First-principles data

Q: What does r²SCAN give for monoclinic AuScS2 in C2/m?
A: The calculated Eg^dir (with SOC) is 1.33 eV.

Task: estimate the r²SCAN result for MgPd6As2 in C2/m.
Answer: DOS(EF) 0.43 per eV per atom

Task: estimate the r²SCAN result for Rh6PtAl in C2/m.
Answer: ħω_p 3.63 eV, rms band velocity at the Fermi level 2.53 ×10⁵ m/s, ρ0 × λ 10.7 ×10⁻¹⁶ Ω m², smallest intraband plasma frequency 3.23 eV, largest principal plasma frequency 3.82 eV and product of resistivity and electron mean free path along the most favourable axis 9.59 ×10⁻¹⁶ Ω m²

Q: What does r²SCAN give for tetragonal Y5Ru4Pd in P4/mmm?
A: The G is 47.6 GPa, the E is 125 GPa, the Poisson's ratio ν is 0.32, the mass per unit volume is 7.99 g cm⁻³, the modulus of hydrostatic compression is 114 GPa and the elastic anisotropy index Aᵁ is 0.39.

Task: estimate the r²SCAN+rVV10 result for orthorhombic Y3Bi2Se in Immm.
Answer: reflectance at 450 nm 37 %, reflectance at 550 nm 38 %, reflectance at 633 nm 35 % and reflectance at 650 nm 34 %

Task: estimate the r²SCAN+rVV10 shifted to the HSE06 gap result for tetragonal Fr2K2OI2 in I4/mmm.
Answer: static refractive index n(0) 1.78, ε_inf 3.16, optical constant n at 589 nm 1.85, long-wavelength refractive-index anisotropy 0.102, refractive-index anisotropy at 589 nm 0.171 and direct absorption onset at α = 1 μm⁻¹ 2.46 eV

Task: estimate the r²SCAN result for Sr2Au2In3 in C2/m.
Answer: compression modulus 50 GPa

Task: estimate the r²SCAN result for Sc2ZrIr9 in P4/mmm.
Answer: DOS(EF) 1.04 per eV per atom

Task: estimate the r²SCAN result for gamma-Au5Zn8 in I-43m.
Answer: NN Au–Zn separation 2.61 Å

Q: What does r²SCAN give for Zr2Ag3 in P4/nmm?
A: The enthalpy of formation is -0.08 eV atom⁻¹.

Q: What does r²SCAN give for ScPdAl2 in Cmcm?
A: The width of the hyperbolic region is 0.00 eV and the interband ε2 averaged over 800–2500 nm is 31.

Q: What does r²SCAN+U+rVV10 give for monoclinic Tl2HgMnCl6 in C2/m?
A: The avg. Bader vol. (Tl) is 31.3 Å3, the avg. Bader vol. (Hg) is 19.2 Å3, the avg. Bader vol. (Mn) is 10.9 Å3 and the avg. Bader vol. (Cl) is 28.1 Å3.

Task: estimate the r²SCAN result for tetragonal La2Rh3CuP4 in P-4m2.
Answer: Bader partial charge averaged over La sites 1.60 e, Bader partial charge averaged over Rh sites -0.41 e, Bader partial charge averaged over Cu sites 0.18 e and Bader partial charge averaged over P sites -0.54 e

Task: estimate the r²SCAN result for tetragonal V2FePd in P4/mmm.
Answer: DOS(EF) 0.76 per eV per atom

Q: What does r²SCAN+U give for tetragonal NiAlCrO4 in P4122?
A: The ab-plane hole mass is 33 m₀ and the m*h,∥c is 8.9 m₀.

Q: What does HSE give for trigonal LiInSnCl6 in P-31c?
A: The calculated Eg is 3.27 eV.

Task: estimate the r²SCAN+U result for rhombohedral NiPtF6 in R-3.
Answer: pressure coefficient of the band gap dE_g/dP 31.7 meV/GPa, calculated ∂Eg/∂(ln V) -1.48 eV, calculated derivative of the smallest direct gap with respect to ln V -1.52 eV, log-log slope of magnetic moment versus volume -0.02 and modulus of hydrostatic compression 46.7 GPa

Q: What does r²SCAN give for orthorhombic Ir2PdAl8 in Immm?
A: The interband ε2 averaged over 800–2500 nm is 27.

Task: estimate the r²SCAN result for orthorhombic Th3VN6 in Cmc21.
Answer: calculated Eg 0.00 eV

Q: What does r²SCAN+U give for orthorhombic Cs2KCoF6 in Immm?
A: The elastic stiffness C11 is 66.1 GPa, the elastic stiffness C12 is 34.3 GPa, the elastic stiffness C13 is 21.9 GPa, the elastic stiffness C22 is 65.3 GPa, the elastic stiffness C23 is 21.7 GPa and the elastic stiffness C33 is 77.9 GPa.

Task: estimate the r²SCAN result for chalcopyrite AgGaS2 in I-42d.
Answer: avg. Bader vol. (Ag) 21.8 Å3, avg. Bader vol. (Ga) 12.5 Å3 and avg. Bader vol. (S) 25.9 Å3

Task: estimate the r²SCAN result for monoclinic Mg2ScUN4 in P2/m.
Answer: N 2p orbital occupancy per atom 4.2 and occupied N 2p band centre relative to the VBM -3.15 eV

Task: estimate the r²SCAN result for hexagonal InGa4Bi in P6/mmm.
Answer: lightness in the CIE L*a*b* color space 91, CIELAB a* -1, CIE 1976 b* coordinate 1 and C* (CIELAB color) 2

Task: estimate the r²SCAN result for orthorhombic RbLi2Be2H7 in Pnma.
Answer: enthalpy of formation -0.34 eV atom⁻¹

Q: What does r²SCAN+rVV10 give for trigonal Tm2H2BrCl3 in P3m1?
A: The NN Tm–H separation is 2.12 Å, the NN Tm–Cl separation is 2.73 Å and the NN H–Br separation is 2.84 Å.

Task: estimate the r²SCAN result for V6WMo5 in Immm.
Answer: G 65.2 GPa, E 179 GPa, Poisson's ratio ν 0.38, mass per unit volume 9.37 g cm⁻³, modulus of hydrostatic compression 240 GPa and elastic anisotropy index Aᵁ 1.3

Task: estimate the r²SCAN result for TaVGe in Pnma.
Answer: NN V–Ge separation 2.47 Å and NN Ta–Ge separation 2.64 Å

Q: What does r²SCAN give for RbAg2Hg2F7 in Immm?
A: The Bader partial charge averaged over Rb sites is 0.92 e, the Bader partial charge averaged over Ag sites is 0.77 e, the Bader partial charge averaged over Hg sites is 1.31 e and the Bader partial charge averaged over F sites is -0.72 e.

Task: estimate the HSE result for Rb3LaNp2Te6 in C2/m.
Answer: calculated minimum direct band gap 2.04 eV

Task: estimate the r²SCAN+rVV10 shifted to the HSE06 gap result for K2HfS3 in Cmcm.
Answer: calculated absorption edge offset above Eg 0.10 eV, direct absorption onset at α = 10 μm⁻¹ 3.09 eV, direct optical absorption coefficient α at λ = 589 nm 0.00 per μm and theoretical maximum power conversion efficiency of a 0.5 μm thick solar cell from direct absorption 7.3 %

Task: estimate the r²SCAN+U result for Na2UF6 in Immm.
Answer: NN U–F separation 2.21 Å and NN Na–F separation 2.38 Å

Q: What does r²SCAN give for orthorhombic Ir6Zn5Ga in Immm?
A: The Ir 5d partial density of states at the Fermi level per eV per Ir atom is 0.75, the Zn 3d partial density of states at the Fermi level per eV per Zn atom is 0.033, the Ga 4s partial density of states at the Fermi level per eV per Ga atom is 0.029 and the Ga 4p partial density of states at the Fermi level per eV per Ga atom is 0.17.